Calculated properties

Compound & Symmetry & Case & Functional & Remark & Result \\
\hline
RhAl & Pm-3m & Al migration by the vacancy mechanism, self-diffusion & optB86b-vdW on r2SCAN geometries & not checked against measurements; activation energies built on it missed their lab check & activation energy for migration in three dimensions 1.96 eV \\
OH-terminated α-cristobalite SiO₂(101) with 4.9 single Si-OH groups per nm² & - & band of the torsion of OH bonded to Si (the 3rd highest in wavenumber of 3 such; one mode per cell) at the reacting site after the step Si-O-H* + HfCl4 → Si-O-HfCl3* + HCl (earlier: SiCl4 binds at O-H and loses Cl as HCl, then H2O replaces the grafted group's Cl with OH, releasing HCl (three times)), 1.6 nm² cell & r2SCAN+rVV10 & not checked against measurements; the product may have lower forms; less sure, as it couples to atoms that were held & infrared band strength per cell for out-of-plane polarisation 10 km/mol \\
splitting of surface-bound Si₃H₈ into adsorbed SiH₃SiHSiH₃ and one hydrogen adatom on the silicon-terminated (112) face of tetragonal MoSi₂ precovered with 5.6 iodine atoms per square nanometer & - & 1.24 nm² cell & harmonic transition-state theory on r2SCAN+rVV10//rev-vdW-DF2 & the same calculation in rev-vdW-DF2 missed its lab check on clean surfaces' barriers; the surface itself rearranges; the barrier may be far too high, as the path may not begin at the reactant's lowest pose; the layer rearranges into a higher form than its reference, and a lower one may exist; the search may have missed a lower arrangement of the layer & log₁₀ of the forward rate constant kf (s⁻¹) at 200 °C -0.8; log₁₀ of the forward rate constant kf (s⁻¹) at 300 °C 1.4; log₁₀ of the forward rate constant kf (s⁻¹) at 400 °C 3.0 \\
pristine Mo(110) slab & - & band of the umbrella of CH3 bonded to Ga and Mo (one mode per cell) at the reacting site after the step GaMe3 → GaMe2* + Me*, 1.1 nm² cell & DFT (PBEsol) & not checked against measurements; the product may have lower forms & infrared band strength per cell for out-of-plane polarisation 0.3 km/mol \\
hafnium silicate & I4₁/amd, #141 & defect pair of a Si-on-Hf antisite defect and Y on the Hf site, charge 0, spin 1/2, about Cs symmetry, nucleus: Si with 5 O at 1.72 to 1.83 Å and 1 Si at 2.51 Å, part of the defect, 2.72 Å from the atom with the most spin & DD-PBE0 on HSE06 geometries & a lower, rearranged state exists & spin-up minus spin-down electron count in the atom's Voronoi cell -0.002 electrons \\
the reaction Ni(CH2CHCH2)(Cp)* → Ni(CH2CHCH2)* + (Cp)* on Ni/Si-terminated NiSi(111) precovered with 4.3 I per nm² & - & 1.16 nm² cell & r2SCAN+rVV10//rev-vdW-DF2 & the same calculation in rev-vdW-DF2 missed its lab check on clean surfaces' barriers; the layer rearranges into a higher form than its reference, and a lower one may exist; any barrier to entering the layer is left out; DFT didn't follow the whole path & transition-state energy referenced to the vapour-phase reactant -0.23 eV \\
thermal ALD of CuAl2 on Al-terminated θ-CuAl2(001) from [Cu(iPr-amd)]2, then AlH(CH3)2 & - & doses: 10 Pa for 2 s then 100 Pa for 10 s, with 5 s purges, iPr-amd: N,N'-diisopropylacetamidinate & a mean-field microkinetic model on RPBE//rev-vdW-DF2 (worse than guessing on published processes) & this model missed its lab check; the precursor already loosens a ligand as it lands; the model has no sink for the precursor's carbon, so any that stays limits growth; saturation is unsure, as dense layers rebuild the surface; the cycles deposit an excess of the co-reactant's metal, with solid AlN favoured; the co-reactant alone keeps depositing its own metal; not yet steady & net per-cycle Al growth at 100 °C 3.0 atoms/nm²; net per-cycle Cu growth at 100 °C 0.018 atoms/nm² \\
hydroxyl-terminated monoclinic HfO₂(-111) with 2.3 terminal and 2.3 bridged OH per nm² & - & band of the Zr-O stretch of O bonded to two Hf and Zr (mixed with the skeletal bend at Hf bonded to Cl and six O; one mode per cell) at the reacting site after the step O-H* + ZrCl4 → O-ZrCl3* + HCl, 1.3 nm² cell & r2SCAN+rVV10 & not checked against measurements; the product may have lower forms & infrared band strength per cell for out-of-plane polarisation 100 km/mol \\
cubic yttrium oxide & - & Ni on the Y site, on the Y site with 6 O neighbours at a mean 2.28 Å, net spin 1 μB at charge -2 and 0 μB at charge -3, in a metastable form at charge -2 & DD-r2SCAN & it has rearranged away from the named sites; a lower electronic state was found; such values missed their lab check & vertical absorption energy for exciting an electron from the defect at charge -3 to the conduction band 1.74 eV \\
zinc oxide & - & defect pair of Al on the Zn site and Cu on the Zn site, charge 0 & r2SCAN meta-GGA & such values missed their lab check, which had only other elements & Zn 2p EB(defective) − EB(pristine) in the initial-state picture for an atom 2.6 Å from the defect centre 0.10 eV; Zn 2p EB(defective) − EB(pristine) in the initial-state picture for an atom 2.8 Å from the defect centre 0.00 eV; Zn 2p EB(defective) − EB(pristine) in the initial-state picture for an atom 3.5 Å from the defect centre -0.12 eV; Zn 2p EB(defective) − EB(pristine) in the initial-state picture for an atom 4.0 Å from the defect centre -0.02 eV; Zn 2p EB(defective) − EB(pristine) in the initial-state picture for an atom 4.1 Å from the defect centre -0.09 eV; Zn 2p EB(defective) − EB(pristine) in the initial-state picture for an atom 4.2 Å from the defect centre -0.16 eV \\
surface reaction SiH₃Cl(ad) → SiH₂Cl(ad) + H(ad) on the Si termination of C54-TiSi₂(111) in the presence of 5.9 preadsorbed I atoms per nm² & - & 1.36 nm² cell & harmonic transition-state theory on optB88-vdW//rev-vdW-DF2 & the same calculation in rev-vdW-DF2 missed its lab check on clean surfaces' barriers; the layer has a lower arrangement that the search missed; the saddle has no imaginary mode on a rigid slab; the surface itself rearranges; the layer rearranges into a higher form than its reference, and a lower one may exist; any barrier to entering the layer is left out & log10(sr) at 300 °C, with sr the reactive sticking coefficient without blocking by the layer -6.4 \\
P substituting for Ni at the coincidence interface of NiAl(110) with N-terminated wurtzite AlN(000-1) & - & one solute atom per 0.93 nm², matched at 8:11 surface cells, rotated by 12.4°, AlN strained by 3.7% and -2.7% & RPBE & not checked against measurements; an idealized interface, with no sites tried inside the AlN; the solute relaxes over 1 Å off that site & minimum segregation energy over all sites, relative to a substitutional site in bulk NiAl (negative if bound) -1.94 eV \\